An In atom (with a share of the trapped electrons; neighbours O at 2.06, 2.15 and 2.49 Å; nearest metal Zn at 2.56 Å; 1.89 Å from the defect) at an O vacancy holding one H (charge -1; as H on metal; the missing O was bonded to 1 In and 2 Zn; nearest metals Zn at 1.2 Å, In at 1.9 Å, Zn at 2.1 Å, Ga at 3.1 Å and Zn at 3.7 Å) in amorphous InGaZnO4 of low density (5.53 g/cm³) was studied in r2SCAN meta-GGA (remark: a learned potential made the glass; metals trap two of the electrons, and in HSE06 such forms are almost never as stable as charge +1; includes a lasting rearrangement of the glass), where its increase in s-electron count within the atomic sphere relative to the same atom without the defect equals 0.24.